Simulation summary

* Ir1 Pt4 Zn5 (space group P4/mmm): DFT-r2SCAN unscreened free-electron (Drude) plasma energy 6.65 eV, minimum unscreened ħω_p over polarizations 6.59 eV, energy of the lowest plasmon mode 16.88 eV, negative of the ratio of the real to the imaginary part of the permittivity at 633 nm 0.53, fraction of incident sunlight absorbed by an opaque specimen 33 %, T_vis of a 10 nm film 32 %
* Co3 Mn4 Rh1 (space group I4/mmm): DFT-r2SCAN μ0M 1.97 T, spin polarisation at the Fermi level 71 %
* Au3 La2 Zn2 (space group Cmcm): DFT-r2SCAN dNN(Au–Zn) 2.63 angstrom, dNN(La–Au) 3.14 angstrom
* CrNbSe4 (space group P-6m2): r2SCAN+rVV10 largest local spin moment inside an integration sphere 2.43 Bohr magnetons
* Cd1 Cl6 K1 Np1 (space group P3̄1c): r2SCAN+U K 3p orbital occupancy per atom 6.0, mean energy of the filled potassium 3p states measured from the valence band edge -13.00 eV, Cd 4d orbital occupancy per atom 10, mean energy of the filled cadmium 4d states measured from the valence band edge -8.13 eV, Np 6d orbital occupancy per atom 1.6, Np 5f orbital occupancy per atom 4.2
* F5 Fe1 Sc1 (space group P2₁/c): r2SCAN+U net magnetic moment μ 0.00 Bohr magnetons per atom
* Fe2Ir (space group C2/m): DFT-r2SCAN elastic modulus c44 142 GPa, elastic modulus c55 102 GPa, elastic modulus c66 140 GPa, elastic modulus c15 -40.3 GPa, elastic modulus c25 0.4 GPa, elastic modulus c35 48.6 GPa
* Ag2 Cr2 S6 V1 (space group C2/m): DFT-HSE06 calculated band gap 1.14 eV
* Al1 Au1 Pd5 (space group P4/mmm): DFT-r2SCAN reflectivity at 450 nm 52 %, reflectivity at 550 nm 56 %, reflectivity at 633 nm 59 %, reflectivity at 650 nm 60 %
* Ag1 Ba1 Te3 V1 (space group P2₁/m): r2SCAN+rVV10 density 6.49 g/cc
* Fe2 Pt1 (space group Immm): DFT-r2SCAN total DOS at the Fermi energy calculated with SOC 0.57 per eV per atom, spin-orbit-corrected cohesive energy E_coh 5.00 eV atom⁻¹
* Ce2 Pd1 Si3 (space group P6/mmm): DFT-r2SCAN worst-axis resistivity scaling figure of merit ρ0 × λ 47.6 ×10⁻¹⁶ Ω m²